Computed values

In experiments on V2O5 (Pmmn), the band gap is 2.3 eV.
Q: What does HSE06 give for vanadium pentoxide [P2₁/m]?
A: The calculated bandgap energy is 3.53 eV.

Task: estimate the HSE06 result for Ag2SrTa2O7 [C2/m].
Answer: calculated bandgap energy 2.90 eV

Q: What does r2SCAN give for GaVB₂ [P3m1]?
A: The calculated bandgap energy is 0.00 eV.

Task: estimate the HSE06 result for Cs2CuPdCl5 [P4/mmm].
Answer: calculated bandgap energy 0.91 eV

Task: estimate the r²SCAN+D4 result for C₂N₄S₂ [C2/m].
Answer: calculated bandgap energy 2.25 eV

Task: estimate the HSE06 result for Cs₅S₂Cl [I4/mcm].
Answer: calculated bandgap energy 3.15 eV

Task: estimate the HSE06 result for ordered RhSb₁.₅P₁.₅ [R3̄].
Answer: calculated bandgap energy 0.14 eV

Task: estimate the HSE06 result for wurtz-stannite CdCu₂SiSe₄.
Answer: calculated bandgap energy 1.57 eV

Q: What does r²SCAN+U give for VFeLa₂O₆ [P2₁/c]?
A: The calculated bandgap energy is 0.56 eV.

Task: estimate the DD-r²SCANH with spin-orbit coupling result for RbTlSe2 [I4/mcm].
Answer: calculated bandgap energy 2.07 eV

Task: estimate the r2SCAN result for Al₃NSO₆ [R3m].
Answer: calculated bandgap energy 6.14 eV

Q: What does HSE06 give for lithium nitridovanadate [P4̄3m]?
A: The calculated bandgap energy is 3.74 eV.

In the lab, Sb2O3 (senarmontite, Fd-3m) shows a band gap of 4.2 eV.
Task: estimate the r²SCAN+D4 result for antimony trioxide [R3m].
Answer: calculated bandgap energy 2.74 eV

Task: estimate the r²SCAN+rVV10 result for NaLuSi₂O₈H₄ [P2₁].
Answer: calculated bandgap energy 5.92 eV

Q: What does HSE06 give for PdPtBr8 [I-4]?
A: The calculated bandgap energy is 1.43 eV.

Q: What does HSEsol give for PdCu₂Cl₄ [P1̄]?
A: The calculated bandgap energy is 1.70 eV.